Calculated properties

orthorhombic H₃LiO₆Si₂ (Fdd2, orthorhombic) by GGA-PBEsol => static dielectric constant 6.2
HfTiCu (P4/nmm) by HSEsol => density of states within about 0.2 eV of the Fermi level 0.371 states/eV per atom
orthorhombic V₁₃W₃ (Amm2, orthorhombic) by r²SCAN => lattice constant a 6.056 Å, lattice constant b 8.443 Å, lattice constant c 8.616 Å
rhombohedral ordered Cd₀.₇₅Zn₀.₂₅S₀.₂₅Te₀.₇₅ (R3m, rhombohedral), (112̄0) face, 4.4-Å-thick slab by HSE => mean distance to the nearest neighbour 2.587 Å, distance between the film's outermost nuclei 2.977 Å, shortest distance between two atoms 2.464 Å
CaH12O6Cl2 (P321), N substituting for O (3-fold site), 1 in 12 by r2SCAN+D3(BJ)-ATM => substitution energy 4.14 eV
tetragonal Ca₁₁Sr (P4/mmm, tetragonal) by mBEEF => density of states within about 0.4 eV of the Fermi level 0.973 states/eV per atom
monoclinic AgCoCuNi₃Sn₂ (Pm, monoclinic) by WC => magnetic moment 0.10 μB per atom
orthorhombic ordered Ga₀.₈₇₅Al₀.₁₂₅As (Cmm2, orthorhombic), C substitutional on As (C_As) (site 1 of 4), 1 out of 16 by HSE => computed widest gap near the Fermi level 1.469 eV, computed gap between filled and empty levels 0.000 eV
scheelite-type BaMoO4 (I41/a) by r2SCAN+rVV10 => formation energy -2.79 eV per atom; vs experiment: formation enthalpy -1538 kJ/mol (tetragonal)
triclinic Ag₃AuHg₂O₈ (P1̄, triclinic) by MACE-MPA-0 (machine-learned potential) => shear modulus (Hill average) 27.77 GPa, Young's modulus (Hill average) 74.75 GPa, highest zone-centre vibration of the computed cell 538.4 cm⁻¹, energy of mixing from Ag2HgO4 and Au2HgO4 in the I41/a structure -3.408 meV/atom, Poisson's ratio (Hill average) 0.346, longitudinal speed of sound in a polycrystal 3.602 km/s
monoclinic Al₆As₂P₃Sb (Cm, monoclinic), neutral As vacancy defect (Vac_As) (site 1 of 2), relative to the pure elements, supercell of 36 atoms by r2SCAN+D3(BJ)-ATM => formation energy 4.19 eV
monoclinic O₆Ta₂Zn (C2/m, monoclinic) by MN12-SX => computed band gap 5.63 eV; vs experiment: O6Ta2Zn (Pbcn): band gap 4.36 eV
orthorhombic MoSe₄V (Pmma, orthorhombic) by OFR2 => density of states within about 0.4 eV of the Fermi level 0.470 states/eV per atom, spin polarisation near the Fermi level -17.04 %, largest spin moment on one atom 0.707 μB
tetragonal NbZr₂ (P4/nmm, tetragonal), (001) face, 11.3-Å-thick slab by HSE => computed band gap 0.00 eV
thortveitite-type O₇Si₂Y₂, Ru substitutional on Si (Ru_Si), x_Ru = 16.7% by HSE => computed widest gap near the Fermi level 3.130 eV, computed gap between filled and empty levels 3.130 eV
rhombohedral Ni₅Sn (R32, rhombohedral) by r²SCAN => density of states within about 0.4 eV of the Fermi level 1.140 states/eV per atom, spin polarisation near the Fermi level -46.07 %, largest spin moment on one atom 0.467 μB
Hf2ZrS2Se4 (C2/m), sheet, 2 layers by r2SCAN+D3(BJ) => cleavage energy 0.35 J/m²
MgZn2NiO4 (Cmmm) by HSE => volume 9.5 Å³ per atom
Y3Co2, (0001) film, about 12 Å thick by HSE => work function 2.52 eV
tetragonal CoNi₅V₂ (I4/mmm, tetragonal) by r²SCAN (remark: doubtful) => formation energy -0.15 eV per atom
monoclinic As₂In₂ORb₂ (C2/m, monoclinic) by r²SCAN => electron effective mass 0.17 electron masses
La2PtPd (R-3m), (11-20) surface, 8.4 Å film by HISS => computed band gap 0.00 eV
trigonal CsIO₆Ti (P312, trigonal) by r²SCAN => volume 17.5 Å³ per atom
Ru3Ge (P63/mmc) by HISS => computed band gap 0.00 eV